PBE+D4 predicts that orthorhombic CdAs(001) (space group Pbca) (4.1 Å film) (remark: doubtful: it includes the strain energy of another functional's geometry) has a surface energy σ of 0.58 J m-2.
MACE-MPA-0 (machine-learned potential) predicts that trigonal Al₃Sb₂As(112̄0) (space group P3m1) (8.6 Å film) has a surface energy σ of 0.50 J m-2.
PBE+D3(BJ) gives beta-cristobalite silica(110) (space group I4̄2d) (8.8 Å film) (remark: doubtful: it includes the strain energy of another functional's geometry) a surface energy σ of 2.04 J m-2. As measured, SiO2 (phase not stated) has a mean surface energy of 0.2577 J/m² (powder, filler surface in air, sum of dispersion and polar components, gravimetric wetting measurement).
DFT-PBE gives L12-ordered Fe₃Pt(111) (10.6 Å film) (remark: doubtful: it includes the strain energy of another functional's geometry) a surface energy σ of 1.84 J m-2.
DFT-PBEsol gives trigonal MgCdS₂(112̄0) (space group P3m1) (6.1 Å film) a surface energy σ of 0.52 J m-2.
DFT (r2SCAN) gives trigonal HfOTe(112̄0) (space group P3m1) (5.3 Å film) (remark: doubtful: it includes the strain energy of another functional's geometry) a surface energy σ of 0.52 J m-2.
DFT-PBE predicts that rhombohedral NaYbS₂(112̄0) (space group R3̄m) (3.9 Å film) has a surface energy σ of 0.63 J m-2.
SevenNet-l3i5 (machine-learned potential) predicts that tetragonal MgZnO₂(001) (space group I4₁/amd) (6.4 Å film) has a surface energy σ of 0.67 J m-2.
DFT-PBEsol predicts that orthorhombic TiNbO₄(010) (space group Cmmm) (10.2 Å film) (remark: doubtful: it includes the strain energy of another functional's geometry) has a surface energy σ of 0.60 J m-2.
PET-OMAD-S (machine-learned potential) predicts that rocksalt lead telluride(001) (space group Fm3̄m) (16.1 Å film) has a surface energy σ of 0.22 J m-2.
PET-OMat-S (machine-learned potential) gives orthorhombic HfIn(010) (space group Pnma) (4.1 Å film) a surface energy σ of 1.10 J m-2.
DFT-PBE predicts that cubic palladium ditelluride(001) (space group Pa3̄) (16.7 Å film) has a surface energy σ of 0.23 J m-2.
SevenNet-0+D3(BJ) (machine-learned potential) predicts that tetragonal YScN₂(110) (space group P4/mmm) (4.7 Å film) has a surface energy σ of 1.30 J m-2.
r2SCAN+rVV10 gives orthorhombic HfPtGe₂(100) (space group Pmn2₁) (7.7 Å film) (remark: doubtful: it includes the strain energy of another functional's geometry) a surface energy σ of 1.73 J m-2.
DFT-PBEsol predicts that anti-K2NiF4-type Ca₄As₂O(100) (11.2 Å film) has a surface energy σ of 0.99 J m-2.
r2SCAN+rVV10 predicts that tetragonal Ba122(100) (space group I4/mmm) (7.8 Å film) (remark: doubtful) has a surface energy σ of 1.51 J m-2.
PET-OMat-S (machine-learned potential) predicts that orthorhombic CdSbS₂Cl(001) (space group Pnma) (12.8 Å film) has a surface energy σ of 0.21 J m-2.
MACE-MPA-0 (machine-learned potential) predicts that rhombohedral Mg₂SSe(112̄0) (space group R3̄m) (7.5 Å film) has a surface energy σ of 0.61 J m-2.
DFT-PBEsol gives tetragonal RuFe₂Ni(110) (space group P4/mmm) (8.4 Å film) (remark: doubtful: the cells may differ in a second way, such as a distortion that only some of them made, so their differences needn't come from the stated change) a surface energy σ of 2.28 J m-2.
DFT-PBE predicts that beta-silicon nitride(0001) (7.3 Å film) (remark: doubtful: it includes the strain energy of another functional's geometry) has a surface energy σ of 2.71 J m-2. In the lab, Si3N4 (phase not stated) shows a mean surface energy of 1.8 J/m² (powder, clean, not oxidised).
DFT-PBEsol gives h-TiAl₂(100) (9.8 Å film) a surface energy σ of 1.92 J m-2.
DFT (r2SCAN) predicts that orthorhombic VTaO₄(100) (space group Cmmm) (13.2 Å film) (remark: doubtful: it includes the strain energy of another functional's geometry) has a surface energy σ of 1.22 J m-2.
DFT-PBE gives the (110) surface of NbMnN (space group I41md) (6.0 Å film) a surface energy σ of 1.92 J m-2.
DFT-PBE predicts that the (100) surface of LaPt2GeSi (space group P4/nmm) (6.5 Å film) has a surface energy σ of 1.17 J m-2.